DFT results

We ran r2SCAN ΔSCF on r2SCAN+rVV10 geometries on a surface Ni atom (bonded to 6 Al and 4 Ni, and to Si of the adsorbate; 0.1 Å below the adsorbate-free surface's top heavy atom) beside reacted trisilylamine (split into H7NSi3 (on Al and Ni) and 2 × H (on Ni)) on clean (110) surface of NiAl (coverage 1.08 per nm²) (remark: its lab check passed, but had no case like this; other products may be lower) and found that its Ni 2p3/2 core-level binding energy (CLBE, Fermi-level reference, aligned to one measured peak) is 853.31 eV, its Ni 2p3/2 BE shift from the substrate signal is 0.44 eV, its initial-state contribution to the Ni 2p3/2 core-level shift relative to the substrate peak is 0.39 eV and its screening component of the substrate-referenced nickel 2p3/2 binding-energy shift is 0.05 eV.
When a surface Ni atom (bonded to 4 Si, and to N and Co of the adsorbate; level with the adsorbate-free surface's top heavy atom) beside intact adsorbed Co(CO)3(NO) on clean (010) face of orthorhombic NiSi (Pnma, shortest axis b) (coverage 0.89 per nm²) is calculated with r2SCAN ΔSCF on r2SCAN+rVV10 geometries (remark: its lab check passed, but had no case like this; the thin slab distorts; the surface is metastable, as it has a lower form; partly dissociated, with a bond stretched by over 18%; its calibration, in a metal, may not carry over; a bond of the surface opens), the Ni 2p3/2 core-level binding energy (CLBE, Fermi-level reference, aligned to one measured peak) is 853.11 eV.